First-principles data

VIBr2 (space group P-1) / r2SCAN+U+rVV10 / average volume per atom: 30.4 Å³/atom
high-temperature cubic BaSO4 / r2SCAN / density: 3.99 g/cm3 / ΔE vs. competing phases: 152 meV atom⁻¹ / atomisation energy per atom: 5.03 eV/atom [experiment: BaSO4 (Pnma): density = 4.48 g/cm³ (298 K), cohesive energy = 2929 kJ/mol (298 K, standard enthalpy of atomisation)]
Pd5Ag2ZnSn2 (space group C2/m) / r2SCAN / heat of formation: -0.41 eV/atom
GaSi8P (space group R3m) / r2SCAN / density: 2.68 g/cm3 / ΔE vs. competing phases: 14 meV atom⁻¹ / atomisation energy per atom: 4.45 eV/atom
LuTaO4 (space group P2_1) / r2SCAN / calculated energy gap: 3.69 eV
LiAlSiS4 (space group I-4) / r2SCAN / magnetic moment per atom: 0.00 μB per atom
Ba2NiTcO6 (space group R-3m) / r2SCAN+U / calculated direct gap Eg^dir: 0.25 eV
Y8Rh3Si9 (space group Pm) / r2SCAN / calculated energy gap: 0.00 eV